First-principles data

crystal	case	functional	remark	energy of the final state relative to the neutral dangling bond alone, H2 in the gas and an electron at the conduction edge of Ge [eV]
a Ge dangling bond (backed by two Ge and one O) near the interface of HfO2 on Ge(001)	0.4 Å into the Ge from interface 2, the lower (001) face of Ge against HfO2, total charge -1, reaction: Ge-H + H in a bond of the channel → bare Ge + H2	r2SCAN	one path at one site in one model; the bonds that change differ from those named; may include a change elsewhere in the stack; an end point may not be fully relaxed; the products have a lower arrangement; not checked against measurements	0.01